Computed values

Crystal & Space group & Case & Method & Result \\
\hline
trigonal Sn2GeSi9 & P3m1 & [0001] axis strained uniaxially by +1.2% & SevenNet-l3i5 (machine-learned potential) & minimum optical phonon frequency ω_min at the Γ point (imaginary modes negative) 37.51 cm⁻¹ \\
trigonal Ta3MoGe2C2 & P3m1 & - & DFT-PBEsol & bulk modulus 229 GPa \\